{"compound": "amorphous InGaZnO4 (cooled at 270 K/ps)", "system": "In atom (with a share of the trapped electrons; neighbours O at 2.10, 2.19, 2.19 and 2.20 Å; nearest metal In at 2.80 Å; 3.04 Å from the defect) at interstitial H (charge -1; as a hydroxyl; nearest metals Zn at 2.5 Å, In at 2.7 Å, Ga at 2.9 Å, In at 3.0 Å and In at 3.0 Å)", "method": "LAK on r2SCAN geometries", "remark": "such values missed their lab check, which had only other elements; a learned potential made the glass; it may ionize in a larger cell; metals trap two of the electrons, and in HSE06 such forms are almost never as stable as charge +1", "quadrupole coupling C_Q of ¹¹⁵In [MHz]": 261, "field-gradient asymmetry η": 0.78}